Compound, Symmetry, Case, Functional, Remark, Result
Mo₄SSeTe₆, Cm, -, r2SCAN+rVV10, -, a 28.34 Å; b-axis lattice constant 3.463 Å; unit cell dimension c 5.998 Å
Cs₂Ga₂As₂O, -, "(110) film, about 8 Å thick (on the ordered crystal's own axes)", DFT-PBEsol, -, a 6.470 Å; b-axis lattice constant 7.715 Å; ⟨d_NN⟩ 2.371 Å; height difference Δz between the highest and lowest atoms 7.327 Å
UAu2Al2, Cmme, -, DFT-PBEsol, not the ground state, a 5.991 Å; b-axis lattice constant 6.087 Å; unit cell dimension c 10.47 Å
Pt₂Ni₅Al₇, P2/m, -, DFT-r2SCAN, -, a 6.521 Å; b-axis lattice constant 2.952 Å; unit cell dimension c 9.183 Å; theoretical density 8.274 g/cm^3; ⟨d_NN⟩ 2.495 Å; interaxial angle β in the conventional cell 97.81 degrees
Hf₂Ni₂Au, P4/mbm, -, DFT-r2SCAN, -, a 6.964 Å; unit cell dimension c 3.245 Å; theoretical density 14.17 g/cm^3; ⟨d_NN⟩ 2.566 Å; minimum interatomic distance 2.459 Å
Sn₅Ge₄Si, C2, "point defect Al_Sn (site 4 of 5), 1 in 15", DFT-r2SCAN, -, a 6.035 Å; b-axis lattice constant 30.72 Å; unit cell dimension c 4.251 Å; average of the 4 shortest interatomic distances from the doping site 2.500 Å; change in average atomic volume -1.465 %
RaMg₂S₃, Immm, "point defect As_S (6-fold site), 1 in 27", DFT-r2SCAN, -, a 4.219 Å; b-axis lattice constant 5.253 Å; unit cell dimension c 13.03 Å; average of the 2 shortest interatomic distances from the doping site 2.572 Å; change in average atomic volume 0.637 %
Mg₄STe₃, Cm, -, DFT-PBEsol, -, a 7.624 Å; b-axis lattice constant 4.405 Å; unit cell dimension c 14.71 Å; theoretical density 3.494 g/cm^3; ⟨d_NN⟩ 2.652 Å; mean separation ⟨d⟩ between magnesium and its 4 closest neighbors 2.709 Å